Simulation summary

[r²SCAN] wurtzite-structure Al0.83Sc0.17N with 12.5% of its cation sites occupied by Gd, zero stress, one Al34Sc8Gd6N48 special quasirandom structure (SQS), single-domain (remark: not checked against measurements): piezoelectric coefficient e33 = 2.08 C/m², piezoelectric coefficient e31 = -0.68 C/m², piezoelectric coefficient e15 = -0.30 C/m², e31,f = -1.75 C/m²
[r2SCAN+rVV10] Pca2_1 Hf0.5Zr0.5O2:(Al,Si) with 12.5% Al and 6.25% Si on the cation sublattice and 3.12% charge-compensating V_O on the O sublattice, unstressed, one Hf13Zr13Al4Si2O62 special quasi-random structure, single-domain, long axis labelled 1, positive 3 along the polarization relative to the fluorite parent phase (remark: not checked against measurements; the polar phase is strongly distorted; functionals disagree widely): piezoelectric coefficient e33 = -1.51 C/m²
[r2SCAN+rVV10] polar o-ZrO2 co-doped on the cation sublattice with Mg (3.12%) and Nb (6.25%), unstressed, one Zr29Nb2MgO64 special quasi-random structure, single-domain, long axis labelled 1, positive 3 along the polarization relative to the fluorite parent phase (remark: not checked against measurements): piezoelectric coefficient e33 = -1.71 C/m², piezoelectric coefficient e31 = -1.97 C/m², piezoelectric coefficient e32 = -1.99 C/m², piezoelectric coefficient e15 = -0.29 C/m², piezoelectric coefficient e24 = 0.76 C/m²
[HSE06] wurtzite-structure GaN containing 25 at.% magnesium and 25 at.% hafnium relative to total cations, zero stress, one Ga24Mg12Hf12N48 special quasirandom structure (SQS), single-domain (remark: not checked against measurements): piezoelectric coefficient e33 = 2.51 C/m², piezoelectric coefficient e31 = -0.47 C/m², piezoelectric coefficient e15 = -0.23 C/m², e31,f = -2.11 C/m²
[r2SCAN+rVV10] polar orthorhombic (Pca21) ZrO2 with Ce on 6.25% of the cation sites, with the dopants filling adjacent cation planes in turn, normal to the polar phase's c axis, stress-free, Zr30Ce2O64 cell, single domain, axis 1 the long one and 3 along the polarization as counted from fluorite (remark: not checked against measurements): piezoelectric coefficient e33 = -1.85 C/m², piezoelectric coefficient e31 = -1.69 C/m², piezoelectric coefficient e32 = -2.01 C/m², piezoelectric coefficient e15 = -0.22 C/m², piezoelectric coefficient e24 = 0.73 C/m²
[PBEsol] wurtzite-structure GaN containing 4.17 at.% zinc and 4.17 at.% tin relative to total cations, zero stress, one Ga44Zn2Sn2N48 special quasirandom structure (SQS), single-domain (remark: not checked against measurements): piezoelectric coefficient e33 = 0.79 C/m², piezoelectric coefficient e31 = -0.44 C/m², piezoelectric coefficient e15 = -0.30 C/m², e31,f = -0.64 C/m²
[PBEsol] polar orthorhombic (Pca21) Hf0.5Zr0.5O2 with Sc on 6.25% of the cation sites and compensating vacancies on 1.56% of the O sites, (111) film at +2% biaxial strain, one quasi-random Hf15Zr15Sc2O63 cell, single domain, axis 1 the long one and 3 along the polarization as counted from fluorite (remark: not checked against measurements): piezoelectric coefficient e33 = -1.19 C/m², piezoelectric coefficient e31 = -2.16 C/m², piezoelectric coefficient e32 = -1.71 C/m², piezoelectric coefficient e15 = -0.33 C/m², piezoelectric coefficient e24 = 0.77 C/m²
[r²SCAN] ZrO2:(Ta,N) in the polar Pca2₁ phase, 3.12% cation-site Ta and 1.56% anion-site N, unstressed, one Zr31TaO63N special quasi-random structure, single-domain, long axis labelled 1, positive 3 along the polarization relative to the fluorite parent phase (remark: not checked against measurements): piezoelectric coefficient e33 = -1.47 C/m², piezoelectric coefficient e31 = -2.12 C/m², piezoelectric coefficient e32 = -1.97 C/m², piezoelectric coefficient e15 = -0.35 C/m², piezoelectric coefficient e24 = 0.76 C/m²
[r2SCAN+rVV10] wurtzite-structure AlN with 16.7% of its cation sites occupied by La, (0001) thin film under -1% biaxial strain, one quasirandom Al40La8N48 supercell, monodomain state (remark: not checked against measurements): piezoelectric coefficient e33 = 1.02 C/m², piezoelectric coefficient e31 = -0.64 C/m², piezoelectric coefficient e15 = -0.64 C/m², e31,f = -0.98 C/m²
[r2SCAN+rVV10] wurtzite-structure AlN with 33.3% of its cation sites occupied by In, (0001) thin film under +2% biaxial strain, one quasirandom Al32In16N48 supercell, monodomain state (remark: not checked against measurements): piezoelectric coefficient e33 = 1.67 C/m², piezoelectric coefficient e31 = -0.48 C/m², piezoelectric coefficient e15 = -0.27 C/m², e31,f = -1.06 C/m²
[r²SCAN] w-AlN with 6.25% Si and 2.08% compensating vacancies on the cation sublattice, (0001) thin film under -1% biaxial strain, one quasirandom Al44Si3N48 supercell, monodomain state (remark: not checked against measurements): piezoelectric coefficient e33 = 1.29 C/m², piezoelectric coefficient e31 = -0.62 C/m², piezoelectric coefficient e15 = -0.38 C/m², e31,f = -0.95 C/m²
[r²SCAN] wurtzite GaN with Gd on 8.33% of the cation sites, (0001) film at +3% biaxial strain, one quasi-random Ga44Gd4N48 cell, single domain (remark: not checked against measurements): piezoelectric coefficient e33 = 1.40 C/m², piezoelectric coefficient e31 = -0.19 C/m², piezoelectric coefficient e15 = -0.11 C/m², e31,f = -0.63 C/m²
[r²SCAN] ZrO2:(Al,F) in the polar Pca2₁ phase, 3.12% cation-site Al and 1.56% anion-site F, unstressed, one Zr31AlO63F special quasi-random structure, single-domain, long axis labelled 1, positive 3 along the polarization relative to the fluorite parent phase (remark: not checked against measurements): piezoelectric coefficient e33 = -1.48 C/m², piezoelectric coefficient e31 = -2.16 C/m², piezoelectric coefficient e32 = -1.93 C/m², piezoelectric coefficient e15 = -0.38 C/m², piezoelectric coefficient e24 = 0.71 C/m²
[r²SCAN] wurtzite-structure AlN with 8.33% of its cation sites occupied by La, (0001) thin film under -2% biaxial strain, one quasirandom Al44La4N48 supercell, monodomain state (remark: not checked against measurements): piezoelectric coefficient e33 = 1.11 C/m², piezoelectric coefficient e31 = -0.66 C/m², piezoelectric coefficient e15 = -0.57 C/m², e31,f = -1.00 C/m²
[LDA] HfO2 in the polar orthorhombic Pca2_1 structure with Al replacing 6.25% of the cations and O vacancies on 1.56% (compensating) and 3.12% (uncompensated) of the O sites, unstressed, one Hf30Al2O61 special quasi-random structure, single-domain, long axis labelled 1, positive 3 along the polarization relative to the fluorite parent phase (remark: not checked against measurements): piezoelectric coefficient e33 = -1.24 C/m², piezoelectric coefficient e31 = -0.82 C/m², piezoelectric coefficient e32 = -1.09 C/m², piezoelectric coefficient e15 = -0.08 C/m², piezoelectric coefficient e24 = 0.89 C/m²
[PBEsol] wurtzite-structure AlN with 25% of its cation sites occupied by Nd, zero stress, one Al36Nd12N48 special quasirandom structure (SQS), single-domain (remark: not checked against measurements): piezoelectric coefficient e33 = 1.55 C/m², piezoelectric coefficient e31 = -0.74 C/m², piezoelectric coefficient e15 = -0.56 C/m², e31,f = -1.38 C/m²
[PBEsol] wurtzite-structure AlN containing 16.7 at.% magnesium and 16.7 at.% silicon relative to total cations, zero stress, one Al32Mg8Si8N48 special quasirandom structure (SQS), single-domain (remark: not checked against measurements): piezoelectric coefficient e33 = 1.51 C/m², piezoelectric coefficient e31 = -0.61 C/m², piezoelectric coefficient e15 = -0.34 C/m², e31,f = -1.10 C/m²
[LDA] Si-doped polar orthorhombic (Pca2_1) ZrO2 with Si on 6.25% of the cation sites and uncompensated vacancies on 1.56% of the O sites, unstressed, one Zr30Si2O63 special quasi-random structure, single-domain, long axis labelled 1, positive 3 along the polarization relative to the fluorite parent phase (remark: not checked against measurements): piezoelectric coefficient e33 = -1.64 C/m², piezoelectric coefficient e31 = -0.91 C/m², piezoelectric coefficient e32 = -1.24 C/m², piezoelectric coefficient e15 = -0.09 C/m², piezoelectric coefficient e24 = 0.95 C/m²
[PBEsol] Pca2_1 Hf0.5Zr0.5O2:(La,Si) with 12.5% La and 6.25% Si on the cation sublattice and 3.12% charge-compensating V_O on the O sublattice, unstressed, one Hf13Zr13La4Si2O62 special quasi-random structure, single-domain, long axis labelled 1, positive 3 along the polarization relative to the fluorite parent phase (remark: not checked against measurements; functionals disagree widely): piezoelectric coefficient e33 = 0.21 C/m²
[PBEsol] polar orthorhombic (Pca21) HfO2 with Te on 3.12% of the cation sites, stress-free, one quasi-random Hf31TeO64 cell, single domain, axis 1 the long one and 3 along the polarization as counted from fluorite (remark: not checked against measurements): piezoelectric coefficient e33 = -1.21 C/m², piezoelectric coefficient e31 = -1.58 C/m², piezoelectric coefficient e32 = -1.35 C/m², piezoelectric coefficient e15 = -0.25 C/m², piezoelectric coefficient e24 = 0.64 C/m²
[PBEsol] w-Al0.75Sc0.25N with 6.25% Zr and 2.08% compensating vacancies on the cation sublattice, (0001) thin film under +1% biaxial strain, one quasirandom Al32Sc12Zr3N48 supercell, monodomain state (remark: not checked against measurements): piezoelectric coefficient e33 = 3.25 C/m², piezoelectric coefficient e31 = -0.70 C/m², piezoelectric coefficient e15 = -0.16 C/m², e31,f = -3.09 C/m²
[r2SCAN+rVV10] Sr-doped polar orthorhombic Hf0.5Zr0.5O2 (Pca2₁) with Sr on 3.12% of cation sites and charge-compensating vacancies on 1.56% of O sites, Zr16Hf15SrO63 SQS (one configuration), (001) film, in-plane strain +3% biaxial, single domain, long axis labelled 1, polarization axis labelled 3 with its sense taken from the fluorite parent (remark: not checked against measurements): piezoelectric coefficient e33 = -2.65 C/m², piezoelectric coefficient e31 = -4.37 C/m², piezoelectric coefficient e32 = -2.65 C/m², piezoelectric coefficient e15 = -0.82 C/m², piezoelectric coefficient e24 = 0.20 C/m²
[r²SCAN] wurtzite-structure ZnO with 25% of its cation sites occupied by Be, (0001) thin film under +2% biaxial strain, one quasirandom Zn36Be12O48 supercell, monodomain state (remark: not checked against measurements): piezoelectric coefficient e33 = 1.47 C/m², piezoelectric coefficient e31 = -0.38 C/m², piezoelectric coefficient e15 = -0.29 C/m², e31,f = -1.10 C/m²
[r²SCAN] w-AlN with 6.25% Zr and 2.08% compensating vacancies on the cation sublattice, (0001) thin film under -2% biaxial strain, one quasirandom Al44Zr3N48 supercell, monodomain state (remark: not checked against measurements): piezoelectric coefficient e33 = 1.99 C/m², piezoelectric coefficient e31 = -0.78 C/m², piezoelectric coefficient e15 = -0.42 C/m², e31,f = -1.43 C/m²